Relaxed structures from a DFT study of Cd on Zn's site in MgZnO2 (Pmc21)

They can include metastable forms and reference structures, such as a clean host or a free molecule. Learned potentials proposed many of the starting structures, and made any amorphous part.

A periodic cell (CdMg16O32Zn15), relaxed in r2SCAN:
64
Lattice="-6.5291 5.614 5.1527 -6.5291 5.614 -5.1527 -6.5291 -5.614 5.1527" pbc="T T T"
Mg -6.559 4.617 -2.582
Mg -9.792 4.668 -2.571
O -8.187 3.735 -1.978
O -4.899 3.763 -1.998
O -9.82 6.531 -1.967
Mg -9.78 0.944 -0.054
Mg -6.533 0.966 0.003
Mg -3.265 0.966 0.003
Zn -8.173 3.744 0.006
Zn -4.899 3.748 -0.01
Zn -11.428 3.775 -0.037
Mg -9.801 6.583 -0.004
Zn -11.428 9.363 0.011
O -11.427 1.862 0.416
O -8.174 1.857 0.586
O -4.899 1.863 0.581
O -13.056 4.711 0.602
O -9.8 4.711 0.603
O -6.533 4.671 0.618
O -11.427 7.481 0.599
O -13.064 10.317 0.598
Mg -9.767 -0.997 2.571
Mg -6.534 -0.946 2.581
Zn -14.726 1.865 2.574
Cd -11.425 1.862 2.604
Zn -8.128 1.865 2.574
Zn -4.898 1.871 2.568
Mg -6.528 4.629 2.578
Mg -13.077 4.705 2.573
Mg -9.779 4.706 2.575
Zn -14.699 7.485 2.573
Zn -11.427 7.483 2.585
O -4.899 -1.859 3.125
O -16.324 6.508 3.131
O -8.138 -1.88 3.173
O -13.21 0.821 3.247
O -6.505 0.917 3.185
O -4.899 3.745 3.176
O -14.682 3.751 3.16
O -8.173 3.751 3.159
O -11.428 3.931 3.223
O -13.07 6.561 3.19
O -9.784 6.562 3.189
O -9.642 0.82 3.251
Mg -6.546 -4.67 5.102
Mg -6.525 0.969 5.149
Zn -14.684 3.748 5.149
Zn -8.172 3.748 5.148
Zn -8.154 -1.87 5.157
Mg -13.085 0.932 5.196
Mg -9.77 0.933 5.199
Zn -11.428 3.778 5.196
O -8.153 -3.757 5.739
O -14.706 1.872 5.744
O -11.428 1.86 5.704
O -8.149 1.872 5.746
O -9.793 -0.943 5.772
O -16.321 4.704 5.751
O -13.076 4.716 5.771
O -9.78 4.716 5.771
Mg -9.798 -0.985 7.732
Zn -14.684 1.87 7.725
Zn -11.428 1.867 7.719
O -13.06 0.893 8.286

A periodic cell (CdMg16O32Zn15, charge +2), relaxed in r2SCAN with forces of up to 0.10 eV/Å left:
64
Lattice="-6.5291 5.614 5.1527 -6.5291 5.614 -5.1527 -6.5291 -5.614 5.1527" pbc="T T T"
Mg -6.431 4.483 -2.588
O -4.892 3.536 -1.951
O -8.146 3.805 -1.999
O -9.78 6.524 -1.94
Mg -9.77 0.915 -0.087
Zn -11.427 3.869 -0.11
Mg -6.532 0.984 -0.042
Mg -3.267 0.982 -0.048
Zn -4.896 3.696 0.013
Zn -8.178 3.772 -0.025
Mg -13.084 6.568 0.025
Mg -9.769 6.566 0.025
Zn -11.428 9.332 0.003
O -11.435 1.87 0.242
O -4.897 1.816 0.632
O -8.2 1.86 0.587
O -6.531 4.636 0.637
O -13.06 4.691 0.626
O -9.797 4.69 0.625
O -11.427 7.445 0.559
O -13.046 10.316 0.621
Cd -11.492 2.285 2.282
Zn -15.024 2.062 2.442
Zn -7.848 2.055 2.448
Mg -6.559 -0.929 2.534
Mg -3.238 -0.925 2.534
Zn -11.425 7.345 2.537
Zn -14.725 7.543 2.527
Mg -9.885 -1.127 2.562
Zn -4.903 1.844 2.599
Mg -9.741 4.748 2.59
Mg -6.507 4.657 2.591
Mg -13.125 4.768 2.591
O -4.897 -1.761 3.098
O -16.311 6.537 3.109
O -8.176 -1.817 3.154
O -6.554 0.907 3.212
O -4.9 3.725 3.18
O -14.692 3.768 3.178
O -8.165 3.765 3.183
O -13.132 6.6 3.159
O -9.722 6.586 3.154
O -11.435 4.082 3.288
O -10.636 0.555 3.441
O -12.178 0.537 3.462
Mg -6.565 -4.704 5.049
Zn -8.152 -1.839 5.128
Zn -14.687 3.75 5.177
Zn -8.167 3.751 5.181
Mg -12.959 0.923 5.344
Mg -9.889 0.927 5.329
Zn -11.428 3.827 5.257
O -8.128 -3.753 5.737
O -14.638 1.848 5.672
O -8.213 1.85 5.679
O -13.105 4.753 5.741
O -9.751 4.753 5.741
O -9.796 -0.972 5.795
O -11.423 1.969 5.843
O -16.337 4.699 5.77
Mg -9.824 -0.949 7.749
Zn -14.664 1.923 7.675
Zn -11.426 1.939 7.826
O -13.072 0.917 8.248

A periodic cell (CdMg40O80Zn39), relaxed in r2SCAN:
160
Lattice="13.0582 0 0 6.5291 5.614 -10.3053 6.5291 11.228 5.1527" pbc="T T T"
Mg 6.499 4.612 -7.734
Mg 9.822 4.612 -7.736
Mg 13.061 4.651 -7.73
Mg 16.318 4.652 -7.73
Cd 8.162 7.48 -7.699
Zn 11.474 7.485 -7.733
Zn 14.692 7.491 -7.735
Zn 17.909 7.487 -7.735
Mg 9.815 10.326 -7.729
Mg 13.058 10.275 -7.73
Mg 16.32 10.276 -7.729
Mg 19.564 10.325 -7.727
O 6.366 6.435 -7.061
O 9.957 6.434 -7.06
O 13.087 6.523 -7.127
O 16.296 6.524 -7.127
O 11.423 9.37 -7.142
O 14.689 9.372 -7.143
O 17.954 9.371 -7.142
O 21.219 9.554 -7.081
O 13.058 12.145 -7.125
O 16.315 12.146 -7.126
O 19.568 12.185 -7.118
O 22.865 12.187 -7.12
Zn 4.894 3.741 -5.161
Zn 8.161 3.745 -5.151
Zn 11.428 3.741 -5.161
Zn 14.692 3.749 -5.156
Mg 13.062 6.572 -5.159
Mg 16.317 6.572 -5.158
Mg 13.06 12.186 -5.152
Mg 16.319 12.186 -5.152
Zn 14.686 14.976 -5.159
Zn 17.952 14.971 -5.156
Zn 24.478 14.972 -5.156
Mg 6.496 6.546 -5.112
Mg 9.825 6.544 -5.111
Zn 8.161 9.397 -5.113
Zn 11.423 9.359 -5.145
Zn 14.687 9.358 -5.15
Zn 17.95 9.359 -5.146
Mg 19.583 12.191 -5.146
Mg 22.854 12.191 -5.147
Zn 21.215 14.972 -5.148
O 13.054 4.7 -4.561
O 16.327 4.701 -4.559
O 8.161 7.473 -4.607
O 14.689 7.478 -4.563
O 13.058 10.313 -4.551
O 16.317 10.313 -4.551
O 11.431 13.091 -4.564
O 14.689 13.095 -4.563
O 17.948 13.091 -4.563
O 21.218 13.089 -4.559
O 13.056 15.925 -4.555
O 16.319 15.927 -4.556
O 19.582 15.926 -4.552
O 22.85 15.926 -4.552
O 6.527 4.673 -4.528
O 9.795 4.672 -4.527
O 11.442 7.484 -4.547
O 17.937 7.484 -4.547
O 9.809 10.322 -4.529
O 19.569 10.32 -4.53
Zn 4.91 1.873 -2.591
Zn 8.165 1.868 -2.576
Zn 11.425 1.873 -2.59
Zn 14.694 1.875 -2.569
Mg 6.528 4.644 -2.564
Mg 9.795 4.644 -2.563
Mg 13.052 4.663 -2.592
Mg 16.327 4.664 -2.59
Zn 8.159 7.471 -2.597
Zn 11.431 7.488 -2.565
Zn 14.685 7.482 -2.577
Zn 17.943 7.487 -2.566
Mg 9.797 10.264 -2.562
Mg 13.062 10.267 -2.579
Mg 16.32 10.267 -2.579
Mg 19.585 10.264 -2.563
Zn 11.419 13.065 -2.574
Zn 14.695 13.09 -2.571
Zn 17.967 13.068 -2.573
Zn 21.224 13.089 -2.565
O 8.162 3.747 -1.979
O 11.432 3.75 -1.985
O 4.89 3.75 -1.986
O 14.689 3.77 -2.022
O 6.527 6.526 -1.986
O 9.79 6.526 -1.985
O 13.058 6.528 -1.969
O 16.316 6.53 -1.969
O 8.162 9.347 -2.003
O 11.433 9.367 -1.981
O 14.691 9.362 -1.986
O 17.949 9.366 -1.982
O 9.789 12.129 -1.963
O 13.064 12.136 -1.975
O 16.322 12.135 -1.974
O 19.597 12.13 -1.965
O 11.403 14.94 -1.993
O 17.976 14.942 -1.993
O 14.69 14.979 -1.991
O 21.219 14.972 -1.991
Mg 3.285 0.945 -0.052
Mg 13.04 0.942 -0.052
Mg 6.532 0.956 -0.004
Mg 9.792 0.956 -0.004
Zn 4.894 3.747 0.001
Zn 8.165 3.746 0.005
Zn 11.432 3.746 0.002
Zn 14.687 3.773 -0.039
Mg 6.529 6.569 -0.01
Mg 9.794 6.569 -0.009
Mg 13.059 6.575 0
Mg 16.321 6.575 0
Zn 8.168 9.35 -0.011
Zn 11.436 9.358 0.005
Zn 14.696 9.358 0.005
Zn 17.955 9.358 0.005
Mg 9.794 12.183 0.008
Mg 13.063 12.181 -0.004
Mg 16.324 12.181 -0.002
Mg 19.593 12.183 0.005
O 1.632 1.861 0.414
O 4.897 1.862 0.582
O 8.162 1.863 0.582
O 11.428 1.861 0.581
O 3.263 4.702 0.603
O 6.529 4.699 0.601
O 9.797 4.699 0.602
O 13.059 4.704 0.606
O 8.161 7.469 0.581
O 11.422 7.474 0.584
O 14.69 7.477 0.594
O 17.959 7.473 0.585
O 9.794 10.302 0.589
O 13.064 10.31 0.606
O 16.326 10.31 0.606
O 19.596 10.302 0.588
O 11.432 13.085 0.578
O 14.693 13.086 0.586
O 17.956 13.085 0.578
O 21.223 13.094 0.588
Zn 4.911 7.498 2.578
Zn 8.155 7.48 2.572
Zn 11.407 7.496 2.576
Zn 14.686 7.494 2.587
Mg 6.532 10.265 2.556
Mg 9.791 10.265 2.558
Mg 13.057 10.275 2.578
Mg 16.323 10.276 2.578
O 9.809 12.137 3.136
O 19.58 12.135 3.137
O 8.161 9.364 3.155
O 11.42 9.376 3.16
O 14.69 9.378 3.168
O 17.96 9.377 3.16
O 13.062 12.147 3.178
O 16.326 12.148 3.178

A periodic cell (CdMg16O32Zn15), relaxed in HSE06 with forces of up to 0.13 eV/Å left:
64
Lattice="-6.5291 5.614 5.1527 -6.5291 5.614 -5.1527 -6.5291 -5.614 5.1527" pbc="T T T"
Mg -6.561 4.624 -2.58
Mg -9.792 4.669 -2.574
O -8.187 3.735 -1.977
O -4.899 3.767 -1.996
O -9.819 6.535 -1.97
Mg -9.783 0.944 -0.053
Mg -6.533 0.964 0.003
Mg -3.264 0.964 0.002
Zn -8.172 3.74 0.005
Zn -4.899 3.744 -0.009
Zn -11.427 3.767 -0.039
Mg -9.801 6.58 -0.003
Zn -11.428 9.359 0.012
O -11.427 1.861 0.435
O -8.175 1.857 0.59
O -4.898 1.863 0.585
O -13.054 4.704 0.599
O -9.801 4.705 0.6
O -6.533 4.668 0.615
O -11.428 7.48 0.602
O -13.062 10.314 0.597
Mg -9.765 -0.99 2.573
Mg -6.534 -0.945 2.578
Zn -14.723 1.864 2.577
Cd -11.427 1.868 2.603
Zn -8.131 1.864 2.577
Zn -4.898 1.873 2.57
Mg -6.528 4.633 2.577
Mg -13.073 4.706 2.575
Mg -9.782 4.706 2.575
Zn -14.697 7.488 2.573
Zn -11.428 7.488 2.587
O -4.899 -1.858 3.127
O -16.322 6.513 3.13
O -8.139 -1.88 3.175
O -13.194 0.835 3.241
O -9.66 0.834 3.241
O -6.506 0.921 3.183
O -4.899 3.745 3.179
O -14.681 3.751 3.162
O -8.174 3.75 3.161
O -11.428 3.914 3.219
O -13.07 6.564 3.186
O -9.784 6.565 3.186
Mg -6.544 -4.67 5.101
Mg -6.525 0.966 5.15
Zn -14.686 3.744 5.15
Zn -8.17 3.745 5.149
Zn -8.155 -1.874 5.157
Mg -13.087 0.931 5.194
Mg -9.767 0.931 5.195
Zn -11.428 3.776 5.191
O -8.152 -3.757 5.743
O -14.706 1.871 5.748
O -11.427 1.86 5.705
O -8.149 1.872 5.749
O -16.322 4.701 5.75
O -9.794 -0.947 5.769
O -13.076 4.71 5.765
O -9.78 4.71 5.766
Mg -9.798 -0.981 7.731
Zn -14.686 1.874 7.726
Zn -11.428 1.868 7.721
O -13.062 0.899 8.284

A periodic cell (CdMg16O32Zn15, charge +2), relaxed in HSE06 with forces of up to 0.14 eV/Å left:
64
Lattice="-6.5291 5.614 5.1527 -6.5291 5.614 -5.1527 -6.5291 -5.614 5.1527" pbc="T T T"
Mg -6.428 4.483 -2.588
O -4.895 3.533 -1.956
O -8.143 3.802 -1.999
O -9.775 6.535 -1.951
Mg -9.769 0.915 -0.088
Zn -11.427 3.87 -0.123
Mg -6.534 0.975 -0.039
Mg -3.266 0.972 -0.043
Zn -4.898 3.69 0.01
Zn -8.177 3.772 -0.026
Mg -9.77 6.566 0.019
Zn -11.427 9.329 -0.001
O -11.432 1.875 0.258
O -4.898 1.816 0.632
O -8.2 1.863 0.597
O -6.53 4.635 0.641
O -13.057 4.688 0.622
O -9.798 4.688 0.62
O -11.428 7.446 0.558
O -13.044 10.311 0.619
Cd -11.463 2.28 2.279
Zn -15.024 2.067 2.443
Zn -7.844 2.064 2.447
Mg -6.563 -0.923 2.535
Mg -3.235 -0.922 2.535
Zn -11.426 7.351 2.535
Zn -14.717 7.538 2.529
Mg -9.894 -1.127 2.563
Zn -4.902 1.845 2.598
Mg -6.505 4.666 2.594
Mg -13.119 4.765 2.591
Mg -9.742 4.754 2.589
O -4.898 -1.759 3.097
O -16.31 6.543 3.111
O -8.182 -1.816 3.155
O -6.556 0.92 3.202
O -4.899 3.726 3.179
O -14.694 3.767 3.174
O -8.163 3.766 3.178
O -13.127 6.596 3.16
O -9.729 6.588 3.157
O -11.432 4.062 3.28
O -10.667 0.56 3.442
O -12.17 0.548 3.455
Mg -6.562 -4.703 5.054
Zn -8.15 -1.84 5.127
Mg -6.556 0.953 5.171
Zn -14.687 3.747 5.175
Zn -8.169 3.747 5.177
Mg -9.896 0.925 5.339
Zn -11.428 3.822 5.253
Mg -12.957 0.922 5.353
O -8.128 -3.751 5.748
O -14.638 1.848 5.677
O -8.216 1.848 5.679
O -13.104 4.743 5.742
O -9.752 4.743 5.742
O -9.797 -0.975 5.794
O -16.339 4.696 5.77
O -11.426 1.966 5.853
Mg -9.824 -0.941 7.748
Zn -14.671 1.922 7.68
Zn -11.426 1.942 7.827
O -13.074 0.926 8.253

A periodic cell (CdMg16O32Zn15, charge +2), relaxed in DD-RSH-CAM with forces of up to 0.15 eV/Å left:
64
Lattice="-6.5291 5.614 5.1527 -6.5291 5.614 -5.1527 -6.5291 -5.614 5.1527" pbc="T T T"
Mg -6.424 4.477 -2.59
O -4.897 3.536 -1.967
O -8.14 3.801 -2.006
O -9.779 6.543 -1.958
Mg -9.768 0.916 -0.086
Zn -11.427 3.871 -0.123
Mg -6.53 0.961 -0.041
Mg -3.269 0.959 -0.044
Zn -4.898 3.69 0.006
Zn -8.171 3.779 -0.028
Mg -9.77 6.566 0.009
Zn -11.427 9.331 -0.008
O -11.431 1.879 0.265
O -4.899 1.815 0.623
O -8.19 1.866 0.588
O -13.058 4.693 0.618
O -9.796 4.694 0.616
O -11.428 7.443 0.55
O -13.042 10.313 0.623
O -6.526 4.641 0.651
Cd -11.45 2.246 2.295
Zn -15.043 2.086 2.43
Zn -7.826 2.083 2.434
Mg -6.564 -0.915 2.536
Mg -3.234 -0.914 2.536
Zn -11.427 7.356 2.533
Zn -14.71 7.526 2.538
Mg -9.9 -1.134 2.562
Zn -4.902 1.848 2.594
Mg -6.502 4.683 2.596
Mg -13.113 4.762 2.584
Mg -9.746 4.756 2.583
O -8.185 -1.815 3.148
O -4.899 -1.75 3.098
O -16.313 6.548 3.122
O -6.553 0.928 3.195
O -4.898 3.735 3.17
O -14.7 3.781 3.168
O -8.157 3.78 3.171
O -13.118 6.581 3.163
O -9.738 6.577 3.161
O -11.43 4.045 3.267
O -12.159 0.528 3.472
O -10.681 0.537 3.462
Mg -6.561 -4.7 5.059
Zn -8.155 -1.834 5.125
Mg -6.558 0.952 5.162
Zn -14.685 3.749 5.173
Zn -8.17 3.749 5.174
Zn -11.428 3.817 5.25
Mg -12.954 0.919 5.364
Mg -9.9 0.92 5.353
O -8.138 -3.748 5.739
O -14.638 1.844 5.683
O -8.218 1.844 5.684
O -13.1 4.739 5.748
O -9.757 4.738 5.748
O -9.801 -0.97 5.803
O -16.341 4.698 5.775
O -11.427 1.953 5.858
Mg -9.826 -0.926 7.749
Zn -14.678 1.911 7.689
Zn -11.427 1.948 7.832
O -13.072 0.931 8.267

A periodic cell (CdMg16O32Zn15), relaxed in DD-RSH-CAM:
64
Lattice="-6.5291 5.614 5.1527 -6.5291 5.614 -5.1527 -6.5291 -5.614 5.1527" pbc="T T T"
Mg -6.56 4.633 -2.577
Mg -9.793 4.675 -2.575
O -8.186 3.74 -1.982
O -4.898 3.768 -1.998
O -9.82 6.534 -1.965
Mg -9.782 0.936 -0.049
Mg -6.533 0.956 0.001
Mg -3.264 0.956 0.001
Zn -8.172 3.74 0.005
Zn -4.899 3.745 -0.006
Zn -11.428 3.766 -0.04
Mg -13.053 6.571 -0.002
Mg -9.802 6.571 -0.002
Zn -11.428 9.361 0.011
O -11.428 1.856 0.425
O -8.172 1.852 0.585
O -4.899 1.858 0.581
O -13.054 4.702 0.605
O -9.801 4.702 0.605
O -6.534 4.669 0.619
O -11.428 7.476 0.596
O -13.063 10.312 0.603
Mg -9.766 -0.981 2.575
Mg -6.533 -0.939 2.577
Zn -14.726 1.863 2.578
Cd -11.427 1.868 2.601
Zn -8.129 1.863 2.578
Zn -4.899 1.873 2.571
Mg -6.529 4.645 2.576
Mg -13.074 4.712 2.576
Mg -9.781 4.712 2.576
Zn -14.697 7.488 2.572
Zn -11.427 7.488 2.585
O -4.899 -1.853 3.124
O -16.321 6.516 3.14
O -8.14 -1.874 3.17
O -13.198 0.835 3.244
O -9.657 0.835 3.244
O -6.506 0.92 3.187
O -14.684 3.755 3.158
O -8.171 3.755 3.158
O -4.899 3.752 3.172
O -11.428 3.923 3.216
O -13.07 6.565 3.189
O -9.785 6.565 3.189
Mg -6.544 -4.678 5.104
Zn -8.169 3.744 5.15
Zn -8.154 -1.874 5.158
Mg -13.087 0.925 5.191
Mg -9.768 0.926 5.191
Zn -14.686 3.744 5.15
Zn -11.428 3.778 5.19
O -8.154 -3.762 5.738
O -14.706 1.865 5.744
O -11.428 1.856 5.703
O -8.149 1.865 5.744
O -9.792 -0.945 5.771
O -16.321 4.698 5.755
O -13.075 4.709 5.77
O -9.78 4.709 5.769
Mg -9.797 -0.969 7.729
Zn -14.687 1.874 7.725
Zn -11.428 1.867 7.721
O -13.063 0.903 8.292

A periodic cell (CdMg16O32Zn15, charge +1, net moment 1 μB), relaxed in HSE06 with forces of up to 0.11 eV/Å left:
64
Lattice="-6.5291 5.614 5.1527 -6.5291 5.614 -5.1527 -6.5291 -5.614 5.1527" pbc="T T T"
Mg -6.557 4.602 -2.583
Mg -9.787 4.672 -2.567
O -8.189 3.734 -1.974
O -4.898 3.766 -1.987
O -9.821 6.53 -1.958
Mg -9.723 0.903 -0.042
Mg -6.524 0.967 0.008
Mg -3.272 0.967 0.008
Zn -8.161 3.74 0.003
Zn -4.898 3.743 -0.003
Zn -11.427 3.857 -0.036
Mg -13.055 6.585 0.006
Mg -9.799 6.585 0.006
Zn -11.427 9.343 0.009
O -11.427 1.876 0.431
O -8.166 1.863 0.595
O -4.898 1.867 0.594
O -13.061 4.701 0.603
O -9.793 4.701 0.602
O -6.532 4.673 0.62
O -11.427 7.472 0.612
O -13.06 10.298 0.601
Mg -9.768 -1.012 2.569
Mg -6.538 -0.942 2.585
Zn -14.754 1.878 2.573
Zn -8.1 1.878 2.573
Zn -4.898 1.872 2.577
Mg -6.522 4.632 2.583
Mg -13.095 4.725 2.573
Mg -9.759 4.726 2.573
Zn -14.698 7.492 2.576
Zn -11.427 7.487 2.594
Cd -11.427 1.882 2.726
O -16.338 6.525 3.149
O -8.136 -1.88 3.179
O -4.898 -1.883 3.157
O -13.197 0.837 3.201
O -9.657 0.837 3.201
O -6.504 0.916 3.194
O -4.898 3.744 3.182
O -14.683 3.753 3.167
O -8.171 3.753 3.167
O -11.427 3.934 3.182
O -13.077 6.573 3.194
O -9.777 6.573 3.194
Mg -6.602 -4.711 5.111
Zn -8.164 -1.874 5.156
Mg -13.098 0.917 5.187
Mg -9.755 0.917 5.188
Zn -14.678 3.739 5.151
Zn -8.176 3.738 5.151
Zn -11.427 3.804 5.188
O -11.427 1.862 5.646
O -8.159 -3.751 5.748
O -9.793 -0.942 5.773
O -14.696 1.867 5.751
O -8.158 1.867 5.751
O -16.324 4.684 5.754
O -13.067 4.706 5.771
O -9.787 4.706 5.771
Mg -9.803 -0.982 7.735
Zn -14.685 1.878 7.729
Zn -11.427 1.856 7.682
O -13.045 0.911 8.301

A periodic cell (CdMg16O32Zn15, charge +1, net moment 1 μB), relaxed in DD-RSH-CAM with forces of up to 0.14 eV/Å left:
64
Lattice="-6.5291 5.614 5.1527 -6.5291 5.614 -5.1527 -6.5291 -5.614 5.1527" pbc="T T T"
Mg -6.56 4.614 -2.577
Mg -9.784 4.681 -2.575
O -8.19 3.74 -1.979
O -4.898 3.773 -1.992
O -9.82 6.532 -1.952
Mg -9.675 0.868 -0.067
Zn -11.427 3.932 -0.07
Mg -6.516 0.964 0.005
Mg -3.28 0.964 0.005
Zn -8.166 3.738 0.001
Zn -4.898 3.738 -0.002
Mg -13.06 6.588 0.007
Mg -9.794 6.588 0.007
Zn -11.427 9.349 0.006
O -11.427 1.857 0.336
O -8.161 1.852 0.59
O -4.898 1.861 0.594
O -13.062 4.711 0.609
O -9.792 4.711 0.609
O -6.534 4.665 0.623
O -11.427 7.471 0.604
O -13.066 10.295 0.608
Mg -9.765 -1 2.576
Mg -6.541 -0.933 2.578
Zn -14.749 1.871 2.577
Zn -8.105 1.871 2.577
Zn -4.898 1.871 2.58
Mg -6.525 4.634 2.578
Mg -13.088 4.729 2.578
Mg -9.766 4.729 2.578
Zn -14.696 7.494 2.576
Zn -11.427 7.491 2.591
Cd -11.427 1.882 2.846
O -4.898 -1.866 3.135
O -16.336 6.519 3.148
O -8.135 -1.874 3.174
O -13.199 0.834 3.223
O -9.655 0.834 3.223
O -6.505 0.918 3.2
O -4.898 3.749 3.175
O -14.68 3.755 3.164
O -8.174 3.755 3.164
O -11.427 3.938 3.197
O -13.075 6.571 3.196
O -9.779 6.571 3.196
Mg -6.65 -4.746 5.086
Zn -8.159 -1.876 5.154
Mg -13.112 0.901 5.197
Mg -9.742 0.901 5.197
Zn -14.676 3.732 5.152
Zn -8.178 3.732 5.152
Zn -11.427 3.816 5.203
O -11.427 1.854 5.64
O -8.164 -3.762 5.743
O -9.791 -0.949 5.776
O -14.696 1.864 5.751
O -8.158 1.864 5.751
O -16.317 4.681 5.761
O -13.074 4.713 5.771
O -9.78 4.713 5.771
Mg -9.8 -0.98 7.731
Zn -14.687 1.88 7.729
Zn -11.427 1.862 7.675
O -13.047 0.905 8.301
